Computed values

Se_Si at the NiSi(001)/Si(001) interface, 1.12×10¹⁴ atoms/cm² | DFT-HSE06 (remark: a nearly equal site gives another shift; an idealized interface; the same calculation in r2SCAN failed its lab check) | change in electron barrier height upon doping -0.16 eV
tetragonal InGaP2 (100) [zincblende (110)] on cubic thallium hexachloroplatinate (110) | r2SCAN+rVV10 with HSE06 band edges | E_v(InGaP2) - E_v(Tl2PtCl6) 1.10 eV | E_c(InGaP2) - E_c(Tl2PtCl6) 0.32 eV
trimolybdenum silicide/Ga2AsSb (001) | r2SCAN with HSE06 band edges (remark: this method failed a lab check: a barrier's change between two contacts on one III–V crystal; this method failed a lab check: a barrier's change between two nitrides or other such compounds on Si or Ge) | barrier height Φ_Bn 0.10 eV | barrier height Φ_Bp 0.31 eV
pyrochlore lutetium stannate (110) on tetragonal AlInAs2 (100) [zincblende (110)] | r2SCAN+rVV10 with HSE06 band edges | E_v(Lu2Sn2O7) - E_v(AlInAs2) -2.48 eV | E_c(Lu2Sn2O7) - E_c(AlInAs2) 0.57 eV